DFT results

With DFT-HSE06, we obtain for oxygen vacancy near the a-HfO2/a-In2O3 interface (6.5 Å into the amorphous In2O3 from interface 2, total charge 0, reaction: the O vacancy + H2 → 2 H on its cations) (remark: one path at one site in one model; not checked against measurements) an initial-state energy on the reaction path, measured from the bare neutral site and isolated H2 of 1.07 eV, a saddle-point energy relative to the neutral site and H2 at infinite separation of 1.58 eV and an energy of the final state with respect to the neutral site plus free H2 of 0.70 eV.

Calculations on oxygen vacancy near the a-ZrO2/a-SiO2 interface (5.4 Å into the amorphous SiO2 from interface 1, total charge 0, reaction: Si-Si + H2 → Si-H + H-Si) with DFT-HSE06 (remark: one path at one site in one model; may include a change elsewhere in the stack; not checked against measurements) yield an initial-state energy on the reaction path, measured from the bare neutral site and isolated H2 of 0.52 eV, a saddle-point energy relative to the neutral site and H2 at infinite separation of 2.95 eV and an energy of the final state with respect to the neutral site plus free H2 of 0.54 eV.

With DFT-r2SCAN, we obtain for an O vacancy near the interface of amorphous Al2O3 on amorphous InGa3Zn2O8 (0.7 Å into the amorphous Al2O3 from interface 1, total charge 0, reaction: the O vacancy + H2 → 2 H on its cations) (remark: one path at one site in one model; the reactants have a lower arrangement; not checked against measurements) an initial-state energy on the reaction path, measured from the bare neutral site and isolated H2 of 1.00 eV.

Calculations on oxygen vacancy near the a-HfO2/a-SiO2 interface (2.7 Å into the amorphous HfO2 from interface 1, total charge 0, reaction: the O vacancy + H2 → 2 H on its cations) with RPBE (remark: one path at one site in one model; not checked against measurements) yield an initial-state energy on the reaction path, measured from the bare neutral site and isolated H2 of 1.55 eV, a saddle-point energy relative to the neutral site and H2 at infinite separation of 1.74 eV and an energy of the final state with respect to the neutral site plus free H2 of -0.69 eV.